First-principles data

compound, symmetry, system, theory, remark, result
Pt₅P₂, C2/c, "Ni replacing Pt (site 3 of 3), 10% Ni substitution", r2SCAN+SOC, -, density of states within about 0.4 eV of the Fermi level 0.433 states/eV per atom
Zr₄AlN₂, Cmcm, "Cl replacing N, substituted fraction x = 1/8", DFT (PBEsol), doubtful: it relaxed to a cell whose proportions differ from the given one's by over 8%, density of states within about 0.4 eV of the Fermi level 0.449 states/eV per atom
TiTaMn4, F-43m, "V substituting for Mn, 1 in 16", DFT (PBEsol), -, density of states within about 0.4 eV of the Fermi level 1.331 states/eV per atom; spin polarisation near the Fermi level 9.02 %; net spin moment of the cell 7.363 μB; largest spin moment on one atom 0.620 μB
Bi₂In₂Sb₂Te₉, Cm, "nanosheet, 2-layer", HSE06+D3(BJ), -, computed smallest direct gap 0.536 eV
CaAu₂Al, R3̄m, "Zr replacing Ca, substituted fraction x = 1/8", DFT-LDA, doubtful: it includes the strain energy of another functional's geometry, substitution energy 0.80 eV
(001)-oriented VMo₂ surface, I4/mmm, 13.8-Å-thick slab, DFT-LDA, -, work function 4.40 eV
Ta₂VO₆, Cm, -, BEEF-vdW, doubtful: it includes the strain energy of another functional's geometry, formation energy -2.67 eV per atom
Sr₄TiCoO₈, Cmmm, "neutral Sr monovacancy (site 2 of 2), simulation box of 28 atoms", hybrid DFT (HSE06), -, computed gap between filled and empty levels 1.614 eV; net spin moment of the cell 4 μB; largest spin moment on one atom 1.686 μB
(112̄0)-oriented La₃GeS₂ surface, P3̄m1, 8.5-Å-thick slab, hybrid DFT (HSE06), -, density of states within about 0.2 eV of the Fermi level 0.371 states/eV per atom
Ag₂MoBr₆, R3̄, "nanosheet, 2-layer", DFT (r2SCAN), -, work function 6.35 eV
ScAl₂P₃, P6̄m2, "neutral Al on the Sc site, 24-atom supercell, referenced to the pure elements", DFT (PBEsol), -, formation energy 2.83 eV
Ti₃RuZn₂, -, "film with its surfaces parallel to the (101) planes, parent-cubic {310} orientation, thickness of about 9 Å, with replacement of the outermost titanium by niobium", hybrid DFT (HSE06), -, density of states within about 0.2 eV of the Fermi level 0.371 states/eV per atom; spin polarisation near the Fermi level 0.76 %; largest spin moment on one atom 1.308 μB
CaZnPb, -, "film with its surfaces parallel to the (101̄0) planes, ca. 12 Å thick, outermost zinc exchanged for mercury", mBEEF, -, work function 4.44 eV
Ca₅Mg, P6̄2m, "neutral Ca on the Mg site, simulation box of 36 atoms", hybrid DFT (HSE06), -, density of states within about 0.4 eV of the Fermi level 0.864 states/eV per atom
MAX-phase V₂GaC, -, -, MS1, doubtful: it includes the strain energy of another functional's geometry, formation energy -0.53 eV per atom
MoSi₂C₃, P6₃mc, "P replacing C (next to 3 Mo and 1 Si), substituted fraction x = 1/24", hybrid DFT (HSE06), doubtful: it includes the strain energy of another functional's geometry, substitution energy -0.63 eV
Ga₂Al₄N₃P₃, P3m1, "Sn replacing Ga (4-fold site), substituted fraction x = 1/8", DFT (r2SCAN), doubtful, substitution energy 2.12 eV
PdGa₅, I4/mcm, "Ni replacing Pd, substituted fraction x = 1/4", DFT (r2SCAN), doubtful, density of states within about 0.4 eV of the Fermi level 0.221 states/eV per atom
Ga₅Al₃As₈, R3m, -, DFT (r2SCAN), -, lattice constant a 4.011 Å; lattice constant c 78.57 Å
Zr₃PtN, Cmcm, -, DFT (PBEsol), -, density of states within about 0.2 eV of the Fermi level 0.518 states/eV per atom; shear modulus (Hill average) 85.25 GPa; Young's modulus (Hill average) 221.4 GPa; Poisson's ratio (Hill average) 0.298; longitudinal speed of sound in a polycrystal 5.554 km/s; transverse speed of sound in a polycrystal 2.977 km/s
Mg₃MnO₄, Cmmm, "Fe replacing Mn, substituted fraction x = 1/8", DFT (PBEsol), -, net spin moment of the cell 1 μB; largest spin moment on one atom 4.212 μB
(100)-oriented Sr₂Ti₂AsSbOF₂ surface, I4mm, 6.1-Å-thick slab, hybrid DFT (HSE06), -, density of states within about 0.2 eV of the Fermi level 0.206 states/eV per atom
Mo₂V₂S₅Se₃, Pm, -, HISS, -, density of states within about 0.4 eV of the Fermi level 0.298 states/eV per atom
trigonal BaSi₂, -, "neutral interstitial H, in the barium-rich limit, using a cell of 27 atoms", OFR2, doubtful: it includes the strain energy of another functional's geometry, formation energy -0.07 eV